Calculated properties

Q: What does HSE06 give for a (010) film of Ru2CuAl3 (slab thickness ca. 12 Å, Miller indices {110} in the underlying cubic lattice, W substitution at the outermost Ru positions)?
A: The density of states within about 0.2 eV of the Fermi energy is 0.288 states/eV per atom.

Task: estimate the BEEF-vdW result for PtAlO4 [Pmmm].
Answer: mean atomic volume 10 Å³ per atom

Q: What does PBEsol give for a Zr dopant on a Hg site (Zr_{Hg}) in wurtzite-stannite Cu2HgSiS4 (site fraction 1/4)?
A: The substitution energy is -1.4 eV.

Q: What does PBEsol give for a (100) film of Na3CrO4 (slab thickness of about 10 Å, indexed in the ordered cell, O atoms nearest the surface replaced with Se)?
A: The mean nearest-neighbor separation is 1.992 Å, the out-of-plane distance between the outermost atoms is 9.907 Å and the first-neighbor distance from a substitutional site to the film's host atoms is 2.298 Å.

Task: estimate the PET-OMAD-S (machine-learned potential) result for GaAl3As2PBi [Cm].
Answer: formation energy -0.2 eV atom⁻¹

Q: What does MVS give for an Au dopant on a Ge site (Au_{Ge}) in full-Heusler MnCo2Ge (site fraction 1/8)?
A: The density of states within about 0.4 eV of the Fermi energy is 0.639 states/eV per atom, the spin polarization near the Fermi level is -22.66 %, the net μ_spin per cell is 44.04 Bohr magnetons and the largest atomic spin magnetic moment is 3.357 Bohr magnetons.

Q: What does r²SCAN give for a (10-11)-oriented surface of Nb4Rh [R-3m] (11.4 Å thick layer)?
A: The calculated band gap Eg is 0.0 eV.

Q: What does HSE06 give for a (110) film of CaNbRh2 (about 9 Å thick (on the ordered crystal's own axes), with Sr for the outermost Ca)?
A: The calculated band gap Eg is 0.0 eV.

Q: What does r²SCAN give for TaMo3C2N2 [P-6m2]?
A: The lattice constant a is 2.906 Å, the unit-cell parameter c is 11.38 Å, the theoretical density is 10.39 g/cm^3, the mean nearest-neighbor separation is 2.188 Å and the shortest nearest-neighbor distance is 2.185 Å.

Task: estimate the PBEsol result for AuAg2In [I-4m2].
Answer: θD^el 185.4 K

Q: What does HSE06 give for a (100)-oriented surface of Ca2MgS3 [Immm] (11.6 Å thick layer)?
A: The calculated Eg^dir is 2.741 eV.

Task: estimate the MS0 result for a (11-20)-oriented surface of MgBeZnTe3 [P3m1] (6.4 Å thick layer).
Answer: CBM depth below vacuum 3.5 eV